We ran BLYP on Zr2AgAuZn4 (Amm2) and found that its density of states within about 0.2 eV of the Fermi level is 0.497 states/eV per atom.

We ran DFT-HSE06 on Ta5VCr2 (I4/mmm) (+3% biaxial strain in the (110) plane) and found that its density of states within about 0.2 eV of the Fermi level is 0.845 states/eV per atom, its energy relative to the unstrained cell is 26.97 meV/atom and its mean in-plane stress, positive in tension is 9.575 GPa.

We ran DFT (LDA) on La3Au2Si4 (C2/m) and found that its density of states within about 0.2 eV of the Fermi level is 0.477 states/eV per atom.

When In2BiSe (R-3m) (on the lattice of In2BiTe) is calculated with r2SCAN+D4, the density of states within about 0.2 eV of the Fermi level is 0.404 states/eV per atom and the mean Fermi velocity is 8.620 10⁵ m/s.

When Sc3O (P6322) (+1.5% biaxial strain in the (0001) plane, other dimensions held) is calculated with rSCAN, the density of states within about 0.2 eV of the Fermi level is 1.267 states/eV per atom.

We ran DFT-HSE06 on Y3CoAl3Si2 (P-62m) and found that its density of states within about 0.2 eV of the Fermi level is 0.187 states/eV per atom, its shear modulus (Hill average) is 81.03 GPa, its Young's modulus (Hill average) is 192.0 GPa, its elastic constant C11 is 184.9 GPa, its elastic constant C12 is 45.29 GPa and its elastic constant C13 is 65.31 GPa.

We ran MS-B86bl on Sr2CoPO6 (Fm-3m) and found that its density of states within about 0.2 eV of the Fermi level is 0.438 states/eV per atom, its spin polarisation near the Fermi level is -99.97 % and its largest spin moment on one atom is 2.865 μB.

When Y4Hf3 (I4/mmm) is calculated with DFT-PBEsol (remark: doubtful: the average over energy may be far from the value at the Fermi level itself, and can even change the other way), the density of states within about 0.2 eV of the Fermi level is 1.564 states/eV per atom.

When Au3Pd7 (C2/m) is calculated with DFT-HSE06, the density of states within about 0.2 eV of the Fermi level is 0.646 states/eV per atom.

When Co3SiGe2 (P-3m1) is calculated with DFT-r2SCAN, the density of states within about 0.2 eV of the Fermi level is 0.206 states/eV per atom, the spin polarisation near the Fermi level is 33.38 % and the largest spin moment on one atom is 0.977 μB.

When SbGaSe2Te (R3m) is calculated with DFT-r2SCAN (remark: doubtful: the average over energy may be far from the value at the Fermi level itself, and can even change the other way), the density of states within about 0.2 eV of the Fermi level is 0.250 states/eV per atom.

We ran MS-B86bl on Ta2Sn (I4/mmm) and found that its density of states within about 0.2 eV of the Fermi level is 0.444 states/eV per atom and its mean Fermi velocity is 5.148 10⁵ m/s.